DFT-PBEsol run on cubic ScKRbCsH6 in F-43m, no. 216 (remark: doubtful: it includes the strain energy of another functional's geometry) finished: mixing enthalpy with respect to Fm-3m Rb2KScH6 and Fm-3m Cs2KScH6 = 0.608 meV/atom